Simulation summary

Task: estimate the r2SCAN+rVV10 result for a (010)-oriented monoclinic C₈H₄₀N₄O₁₆P₄ surface [P2₁/c, No. 14] (outermost layer H, subsurface H, CH (out of CH₃), O (out of PO), H (out of H₂N), O, HN (out of H₂N), P (out of PO), 2 H (out of CH₃), CHO and O, from the bulk band edges).
Answer: ionization potential 6.53 eV